1. amorphous InGaZnO4 of low density (5.24 g/cm³), Zn atom (bonded to 5 O; 3.96 Å from the defect) at interstitial H (charge -1; as H on metal; nearest metals Ga at 1.6 Å, Ga at 2.5 Å, In at 2.7 Å, Ga at 3.2 Å and Ga at 3.8 Å): LAK on r²SCAN geometries (remark: such values missed their lab check; a learned potential made the glass; usually not the lowest form at this charge) ⁶⁷Zn quadrupole coupling constant (C_Q) 16.7 MHz